formula  system  functional  remark  result
α-cristobalite SiO2(101) with 4.9 single silanols per nm²  band of the antisymmetric deformation of CH3 bonded to O (4 modes per cell) at the reacting site after the step O-Hf(OMe)3* → O-HfH(OMe)2* + H2C=O (earlier: Hf(OMe)4 monomer binds at O-H and loses OMe as MeOH), 1.6 nm² cell  r2SCAN+rVV10  such values missed their lab check in r2SCAN+rVV10; the product may have lower forms  harmonic vibrational frequency of the band's lowest mode 1483 cm⁻¹; ω<sub>harm</sub> (highest mode of the band) 1494 cm⁻¹
amorphous Al<sub>2</sub>O<sub>3</sub> surface at a coverage of 7.2 OH per nm²  C atom (in a molecule with no bond to the surface; bonded to 2 F and C; one of 2 alike) of intact adsorbed hexafluorobutadiene, coverage 0.90 × 10¹⁴ cm⁻²  PBEsol ΔSCF on r2SCAN+rVV10 geometries  not checked against measurements; one small patch, and a learned potential made the glass; the surface is metastable, as it has a lower form  C 1s binding energy shift relative to C bonded to 2 F and C in gas-phase C<sub>4</sub>F<sub>6</sub> -1.01 eV